{"compound": "perfect-lattice fcc Cu", "system": "pulled normal to (117) at 0 K with the lateral lattice held and no shear, in its smallest cell, which allows no slip, tension positive", "method": "RPBE", "stress along the loading direction at 33.75% strain [GPa]": 19.3, "stress along the loading direction at 34.5% strain [GPa]": 19.2, "stress along the loading direction at 36% strain [GPa]": 19.2, "stress along the loading direction at 39% strain [GPa]": 19.0, "stress along the loading direction at 42% strain [GPa]": 18.7}